Simulation summary

Mn-Fe-Co-Ni compound MnFeCoNi (space group Pmm2, #25), -0.8% uniaxial deformation along [100] by PBEsol → maximum first-shell bond length around iron 2.506 Å, strain averaged over the two transverse directions 0.165 %
FeAlF5 (space group Immm), +0.75% uniaxial strain along [010] by PBEsol → maximum first-shell bond length around iron 1.932 Å, strain averaged over the two transverse directions -0.106 %
Ru-Fe compound RuFe (space group Cm, #8), -0.5% biaxial strain parallel to (001) by PBEsol (remark: doubtful) → maximum first-shell bond length around iron 2.641 Å, ε⊥ (normal to the (001) plane) 0.433 %
Hf-Fe-Ga compound HfFe6Ga6 (space group Immm, #71), +1.5% biaxial strain parallel to (001) by LDA → maximum first-shell bond length around iron 2.572 Å, ε⊥ (normal to the (001) plane) -0.922 %
iron nickel boride Fe7NiB4 (space group Amm2, #38), at p = 2.5 GPa by PBE → maximum first-shell bond length around iron 2.694 Å, volume change -1.065 %
W-Fe compound WFe (space group Cmmm, #65) by PBEsol → maximum first-shell bond length around iron 3.131 Å
Fe-Co-Pt-Ni compound FeCoPtNi (space group Pmm2, #25), -0.8% uniaxial deformation along [010] by PBEsol → maximum first-shell bond length around iron 2.619 Å, strain averaged over the two transverse directions 0.323 %
Fe-Pt-Pd-Ni compound Fe9PtPdNi (space group Amm2, #38), -4.5% biaxial strain parallel to (100) by PBEsol → maximum first-shell bond length around iron 2.657 Å, ε⊥ (normal to the (100) plane) 6.772 %
HFeSe2 (space group Pnnm, #58), -2% biaxial strain parallel to (001) by PBE → maximum first-shell bond length around iron 2.398 Å, ε⊥ (normal to the (001) plane) 1.252 %
Mn-Fe compound MnFe2 (space group Fmmm, #69), +0.8% biaxial strain parallel to (010) by PBE → maximum first-shell bond length around iron 2.484 Å, ε⊥ (normal to the (010) plane) -0.686 %
FeTeSe (space group Pmn2_1, #31), +0.75% uniaxial deformation along [010] by PBEsol → maximum first-shell bond length around iron 2.482 Å, strain averaged over the two transverse directions -0.178 %
Fe-Pt-Ni compound FePtNi6 (space group Pmm2, #25), +0.5% biaxial strain parallel to (001) by PBEsol → maximum first-shell bond length around iron 2.530 Å, ε⊥ (normal to the (001) plane) -0.459 %
westerveldite (iron arsenide), -1.5% biaxial strain parallel to (001) by PBEsol → maximum first-shell bond length around iron 2.465 Å, ε⊥ (normal to the (001) plane) 1.272 %
Fe-Co-Pd-Ni compound Fe2Co2PdNi3 (space group Pmm2, #25) by PBEsol → maximum first-shell bond length around iron 2.578 Å
Fe-Co compound Fe3Co2 (space group Fmmm, #69), +1% biaxial strain parallel to (100) by PBEsol → maximum first-shell bond length around iron 2.440 Å, ε⊥ (normal to the (100) plane) -1.215 %
Mn5FeSn2 (space group Amm2), +1.2% biaxial strain in the (010) plane by PBE → maximum first-shell bond length around iron 3.036 Å, ε⊥ (normal to the (010) plane) -0.853 %
Mn-Fe-Ni compound MnFeNi2 (space group Pmm2, #25) by PBEsol → maximum first-shell bond length around iron 2.496 Å
Fe3NiB2 (space group Fmm2) by PBEsol → maximum first-shell bond length around iron 2.657 Å
Mn-Fe-Ni compound MnFe2Ni3 (space group C2/m, #12), -0.5% biaxial strain parallel to (100) by PBEsol → maximum first-shell bond length around iron 2.527 Å, ε⊥ (normal to the (100) plane) 0.469 %
Ni-Fe compound NiFe (space group C2/m, #12), +1.5% biaxial strain parallel to (100) by PBE → maximum first-shell bond length around iron 2.591 Å, ε⊥ (normal to the (100) plane) -0.952 %
FeB (space group Pnma), -2% biaxial strain in the (010) plane by PBEsol → maximum first-shell bond length around iron 2.125 Å, ε⊥ (normal to the (010) plane) 2.735 %
MnP-type iron monophosphide (space group Pnma, #62) by PBEsol (remark: not the ground state) → maximum first-shell bond length around iron 2.305 Å
Mn-Fe-Pt compound MnFePt (space group Fmm2, #42), -3% uniaxial deformation along [001] by PBE → maximum first-shell bond length around iron 2.727 Å, strain averaged over the two transverse directions 1.195 %
manganese iron palladium boride MnFe2PdB2 (space group Cmm2, #35), +2% biaxial strain parallel to (100) by PBEsol → maximum first-shell bond length around iron 2.839 Å, ε⊥ (normal to the (100) plane) -1.883 %
Sr3Fe2O5 (space group Immm) by PBEsol → maximum first-shell bond length around iron 1.911 Å
Mn-Fe-Co compound Mn3Fe4Co (space group C2/m, #12), -1% uniaxial deformation along [100] by PBEsol → maximum first-shell bond length around iron 2.430 Å, strain averaged over the two transverse directions 0.309 %
Mn-Fe-Co compound MnFe4Co2 (space group Fmm2, #42), +1.6% biaxial strain parallel to (001) by PBE → maximum first-shell bond length around iron 2.496 Å, ε⊥ (normal to the (001) plane) -1.104 %
Mn-Fe-Pd-Ni compound MnFePdNi5 (space group Amm2, #38), -3.6% uniaxial deformation along [010] by PBE → maximum first-shell bond length around iron 2.640 Å, strain averaged over the two transverse directions 1.434 %
iron cobalt boride FeCoB2 (space group Pmc2_1, #26), -3.6% biaxial strain parallel to (001) by PBEsol → maximum first-shell bond length around iron 2.152 Å, ε⊥ (normal to the (001) plane) 4.477 %
FeCoNi (space group Imm2), -0.5% uniaxial strain along [010] by PBEsol → maximum first-shell bond length around iron 2.491 Å, strain averaged over the two transverse directions 0.204 %
Fe-Co compound FeCo2 (space group C2/m, #12), +3% biaxial strain parallel to (001) by PBEsol → maximum first-shell bond length around iron 2.554 Å, ε⊥ (normal to the (001) plane) -3.777 %
FePt2Cu (space group Pmmm), -2% uniaxial strain along [010] by PBEsol → maximum first-shell bond length around iron 2.729 Å, strain averaged over the two transverse directions 0.817 %